| formula | symmetry | system | theory | density of states within about 0.4 eV of the Fermi energy [states/eV per atom] |
|---|---|---|---|---|
| Pd2AgTe4 | I41/amd, no. 141 | Se at the Te position, substitution level 1/16 | HISS | 0.430 |